DFT results

1. clean W(110) surface, (diisopropylamino)silane adsorbed on a full inhibitor layer of aniline (bound by aniline → C6H6N* + ½ H2; 2.7 per nm²), lateral cell area: 1.48 nm²: rev-vdW-DF2//r2SCAN+rVV10 (remark: not checked against measurements; the inhibitors move aside, over an unknown barrier) molecular ΔE_ads (negative for binding) -1.50 eV
2. amorphous HfO2 with 6.7 OH per nm², carrying the product of O-H* + Ru(EtCp)(dmpd) → O-Ru(EtCp)* + Hdmpd, H2 adsorbed, 1.19 nm² cell: rev-vdW-DF2//r2SCAN+rVV10 (remark: not checked against measurements; one patch of a glass that a learned potential made; the reference surface relaxed to a lower form) molecular ΔE_ads (negative for binding) -0.18 eV